## MnN2F4 (C2/m)
r2SCAN+U+rVV10 results
elastic constant C11: 26.7 GPa
elastic constant C12: 3.7 GPa
elastic constant C13: 6.5 GPa
elastic constant C22: 151 GPa
elastic constant C23: 5.9 GPa
elastic constant C33: 14.0 GPa

## Sn2Ag3Ca2 (C2/m)
DFT-r2SCAN results
elastic constant C46: 0.6 GPa

## InAg5La6 (Cmmm)
DFT-r2SCAN results
elastic constant C44: 22.0 GPa
elastic constant C55: 25.1 GPa
elastic constant C66: 10.2 GPa

## SnNiY (Pnma)
DFT-r2SCAN results
elastic constant C11: 156 GPa
elastic constant C12: 45.3 GPa
elastic constant C13: 63.3 GPa
elastic constant C22: 162 GPa
elastic constant C23: 96.8 GPa
elastic constant C33: 152 GPa

## Au2AgNiBa8 (P2/m)
DFT-r2SCAN results
elastic constant C11: 20.6 GPa
elastic constant C12: 9.6 GPa
elastic constant C13: 13.7 GPa
elastic constant C22: 26.4 GPa
elastic constant C23: 14.4 GPa
elastic constant C33: 25.0 GPa

## GaNi3Te2 (P6_3/mmc)
r2SCAN+rVV10 results
elastic constant C11: 169 GPa
elastic constant C12: 82.1 GPa
elastic constant C13: 15.5 GPa
elastic constant C33: 56.5 GPa
elastic constant C44: 16.0 GPa

## TaBaSbS6 (P312)
r2SCAN+rVV10 results
elastic constant C11: 91.6 GPa
elastic constant C12: 55.8 GPa
elastic constant C13: 29.2 GPa
elastic constant C33: 42.1 GPa
elastic constant C44: 15.7 GPa
elastic constant C15: -13.1 GPa

## VTiP2 (P-3m1)
DFT-r2SCAN results
elastic constant C11: 198 GPa
elastic constant C12: 45.8 GPa
elastic constant C13: 111 GPa
elastic constant C33: 245 GPa
elastic constant C44: 148 GPa
elastic constant C14: -1.3 GPa

## InAuAgPd (I-4m2)
DFT-r2SCAN results
elastic constant C11: 152 GPa
elastic constant C12: 105 GPa
elastic constant C13: 127 GPa
elastic constant C33: 144 GPa
elastic constant C44: 51.6 GPa
elastic constant C66: 20.5 GPa

## ZnPbBP2O9 (P-1)
DFT-r2SCAN results
elastic constant C44: 51.3 GPa
elastic constant C55: 30.0 GPa
elastic constant C66: 25.3 GPa
elastic constant C14: -1.3 GPa
elastic constant C15: -0.3 GPa
elastic constant C16: 3.6 GPa

## Ga3AgSr (I-4m2)
DFT-r2SCAN results
elastic constant C11: 110 GPa
elastic constant C12: 22.6 GPa
elastic constant C13: 43.8 GPa
elastic constant C33: 113 GPa
elastic constant C44: 35.3 GPa
elastic constant C66: 27.6 GPa

## InCoSc (Pnma)
DFT-r2SCAN results
elastic constant C44: 74.2 GPa
elastic constant C55: 42.7 GPa
elastic constant C66: 57.3 GPa

## LaSbO (I4/mmm)
DFT-r2SCAN results
elastic constant C11: 141 GPa
elastic constant C12: 70.8 GPa
elastic constant C13: 39.9 GPa
elastic constant C33: 130 GPa
elastic constant C44: 18.8 GPa
elastic constant C66: 73.2 GPa

## α-Mn2V2O7 (P-1)
r2SCAN+U results
elastic constant C45: -5.8 GPa
elastic constant C46: 2.6 GPa
elastic constant C56: -1.6 GPa

## CoCuF7 (Imma)
r2SCAN+U results
elastic constant C44: 26.0 GPa
elastic constant C55: 22.6 GPa
elastic constant C66: 37.4 GPa

## Pd2Y3Ge4 (C2/m)
DFT-r2SCAN results
elastic constant C44: 46.4 GPa
elastic constant C55: 50.8 GPa
elastic constant C66: 74.4 GPa
elastic constant C15: -4.6 GPa
elastic constant C25: 2.3 GPa
elastic constant C35: -19.4 GPa

## Ta2ZrP (Cmcm)
DFT-r2SCAN results
elastic constant C44: 115 GPa
elastic constant C55: 132 GPa
elastic constant C66: 103 GPa

## CsMg4Mn6O15 (Im-3m)
r2SCAN+U results
elastic constant C11: 222 GPa
elastic constant C12: 83.5 GPa
elastic constant C44: 93.4 GPa

## In2AlF5 (C2/c)
r2SCAN+rVV10 results
elastic constant C44: 10.3 GPa
elastic constant C55: 14.7 GPa
elastic constant C66: 32.2 GPa
elastic constant C15: 1.5 GPa
elastic constant C25: -3.0 GPa
elastic constant C35: -0.8 GPa

## C18H16Cl2N2O10 (P-1)
r2SCAN+rVV10 results
elastic constant C24: 0.3 GPa
elastic constant C25: 1.3 GPa
elastic constant C26: -0.1 GPa
elastic constant C34: -3.7 GPa
elastic constant C35: 8.8 GPa
elastic constant C36: -3.4 GPa

## TeSe2 (C2/m)
r2SCAN+rVV10 results
elastic constant C11: 22.8 GPa
elastic constant C12: 10.9 GPa
elastic constant C13: 12.7 GPa
elastic constant C22: 72.3 GPa
elastic constant C23: 22.6 GPa
elastic constant C33: 40.6 GPa

## CuRuLa2C (P4/mmm)
DFT-r2SCAN results
elastic constant C11: 170 GPa
elastic constant C12: 39.9 GPa
elastic constant C13: 34.6 GPa
elastic constant C33: 342 GPa
elastic constant C44: 13.5 GPa
elastic constant C66: 26.1 GPa

## La2MgZrO6 (P21/c)
DFT-r2SCAN results
elastic constant C46: 5.6 GPa

## Fe12O13 (P1)
r2SCAN+U results
elastic constant C11: 266 GPa
elastic constant C12: 113 GPa
elastic constant C13: 115 GPa
elastic constant C22: 241 GPa
elastic constant C23: 119 GPa
elastic constant C33: 259 GPa

## AuAg6Mg (P4/mmm)
DFT-r2SCAN results
elastic constant C11: 143 GPa
elastic constant C12: 63.6 GPa
elastic constant C13: 94.1 GPa
elastic constant C33: 120 GPa
elastic constant C44: 48.6 GPa
elastic constant C66: 19.3 GPa

## RuLaGeO (P4/nmm)
r2SCAN+rVV10 results
elastic constant C11: 164 GPa
elastic constant C12: 86.5 GPa
elastic constant C13: 73.5 GPa
elastic constant C33: 102 GPa
elastic constant C44: 40.2 GPa
elastic constant C66: 82.7 GPa

## C9H12Cl2N4 (P-1)
r2SCAN+rVV10 results
elastic constant C44: 5.7 GPa
elastic constant C55: 6.2 GPa
elastic constant C66: 4.3 GPa
elastic constant C14: 0.8 GPa
elastic constant C15: -0.7 GPa
elastic constant C16: -1.0 GPa

## beta-lead orthovanadate
DFT-r2SCAN results
elastic constant C44: 27.4 GPa
elastic constant C55: 18.1 GPa
elastic constant C66: 24.7 GPa
elastic constant C15: 9.3 GPa
elastic constant C25: -2.4 GPa
elastic constant C35: -3.4 GPa

## NaK3Si4 (P2_1/c)
DFT-r2SCAN results
elastic constant C46: -0.6 GPa

## B1 rubidium fluoride
DFT-r2SCAN results
elastic constant C11: 65.1 GPa
elastic constant C12: 13.1 GPa
elastic constant C44: 9.2 GPa
expt.: C11 = 55.3 GPa (295 K), C12 = 14.49 GPa (NaCl type, single crystal, 300 K), C44 = 9.3 GPa (295 K)

## thallium(I) dihydrogen phosphate (P2_1/c)
DFT-r2SCAN results
elastic constant C44: 8.7 GPa
elastic constant C55: 8.8 GPa
elastic constant C66: 14.2 GPa
elastic constant C15: -3.1 GPa
elastic constant C25: 0.2 GPa
elastic constant C35: -2.9 GPa

## CrCu3Te2S2 (Cmm2)
DFT-r2SCAN results
elastic constant C44: 17.0 GPa
elastic constant C55: 16.7 GPa
elastic constant C66: 21.1 GPa